Within r2SCAN with HSE06 band edges, interstitial Cu in monoclinic Cu$_{2}$SiS$_{3}$ (Cc) is found to have a PL FWHM (300 K, hole capture, initial charge -1) of 0.33 eV.
Within r2SCAN, a neutral Pd-site vacancy in PdAsS (P2$_{1}$3) (Pd-rich chemical potentials) is found to have an E$_{form}$ of 1.75 eV.
Within r2SCAN, a randomly mixed alloy of B$_{0.967}$Ru$_{0.033}$As (F$\bar{4}$3m) is found to have a cell volume per atom of 13.9 Å³/atom.
Within r2SCAN+rVV10, a (001)-oriented Sn$_{5}$Te$_{6}$ surface (C2/m) (terminated by 2 Sn over 3 Te) is found to have a work function Φ of 4.11 eV.